DFT results

crystal & space group & system & experiment & method & result \\
\hline
Sr3CuVN3 & P-3 & - & - & HSE06 & magnetic moment 0.03 μB/atom \\
Ag2In4Se7 & C2 & - & - & r²SCAN+rVV10 & magnetic moment 0.00 μB/atom \\
In3Ni4O14Y & R-3m & temperature: 300 & - & r²SCAN+U & lattice thermal conductivity in its best direction at 300 K by the Boltzmann equation in r2SCAN+U 5.12 W/(m K); mean lattice thermal conductivity with one isotope of each element at 300 K by the Boltzmann equation in r2SCAN+U 4.84 W/(m K); share of the heat-carrying phonons' scattering that is by four-phonon collisions at 300 K by the Boltzmann equation in r2SCAN+U 13.3 %; free path beyond which half of the heat is carried at 300 K by the Boltzmann equation in r2SCAN+U 20.9 nm; lattice thermal conductivity along a at 300 K by the Boltzmann equation in r2SCAN+U 4.66 W/(m K); lattice thermal conductivity along b at 300 K by the Boltzmann equation in r2SCAN+U 4.66 W/(m K) \\
AlCl3O9S3 & P-3 & element: S, hole: whole & - & r2SCAN & distance of the first peak above the first inflection 0.5 eV \\
La2Nb2O12SrW & P2_1/c & - & - & r2SCAN & magnetic moment 0.00 μB/atom \\
ordered Rb0.5Na0.5NbSe2 & P6_3/mmc & - & - & r²SCAN+rVV10 & density 5.79 g/cm³; energy above competing phases 32 meV/atom; cohesive energy 4.47 eV/atom \\
C2F21Hf6N4Rb & C2/m & - & - & r²SCANh & electronic permittivity 2.41; lowest optical vibration at Γ 34 cm⁻¹; highest vibration at Γ, with the longitudinal shift 2329 cm⁻¹ \\
wurtzite silver monobromide & - & - & AgBr (Fm-3m): electronic permittivity 4.6 (from n squared) & r2SCAN & electronic permittivity 3.96; lowest optical vibration at Γ 13 cm⁻¹; highest vibration at Γ, with the longitudinal shift 139 cm⁻¹; mean frequency of the polar vibrations 108 cm⁻¹ \\
BaPrS4Sc2Se2Tl & Cc & - & - & r2SCAN & formation energy -1.99 eV/atom \\
BeCo2Pt6Si3 & F-43m & - & - & r2SCAN & volume 14.2 Å³/atom \\
tetragonal lead(II) titanate & - & - & - & HSE06 & assured density-of-states mass of the holes in HSE06 0.94 mₑ \\
NbSeTe & Imm2 & - & - & PBEsol & formation energy -0.64 eV/atom \\